Calculated properties

| formula | space group | functional | remark | energy of mixing from Cu2RhAl3 and Cu2RhTi3 in the P4/mmm structure [meV/atom] |
|---|---|---|---|---|
| AlTi5Rh2Cu4 | #107 | r²SCAN | doubtful: the cell and its end members may not have kept one structure | -45.67 |